Simulation summary

* La₄BiNTe [Cmcm, no. 63]: r2SCAN+rVV10 net magnetic moment μ 0.00 μB per atom
* Na₂Ca₃PaTe₆ [C2/m, no. 12]: r2SCAN+rVV10 net magnetic moment μ 0.00 μB per atom
* MnFe₄Ga [P-1, no. 2]: DFT-r2SCAN net magnetic moment μ 2.31 μB per atom
* FeClO₂ [P2/c, no. 13]: r2SCAN+U net magnetic moment μ 0.00 μB per atom
* Na₂FeSe₂ [Ibam, no. 72]: DFT-r2SCAN net magnetic moment μ 0.00 μB per atom
* LiMn3(HPO4)2(PO4) [C2/c]: r2SCAN+U net magnetic moment μ 0.00 μB per atom
* V₂NiPd₃ [Pmm2, no. 25]: DFT-r2SCAN net magnetic moment μ 0.00 μB per atom
* LaHfSb [I4/mmm, no. 139]: r2SCAN+rVV10 net magnetic moment μ 0.00 μB per atom
* Ni4Pt4Cu5 [I4/m]: DFT-r2SCAN net magnetic moment μ 0.31 μB per atom
* Rb₃Zn₂NiF₉ [P-3m1, no. 164]: r2SCAN+U net magnetic moment μ 0.00 μB per atom
* KCu₂H₃Se₂O₁₀ [C2/m, no. 12]: r2SCAN+U net magnetic moment μ 0.11 μB per atom
* RbCuGaF₆ [C2, no. 5]: r2SCAN+U net magnetic moment μ 0.11 μB per atom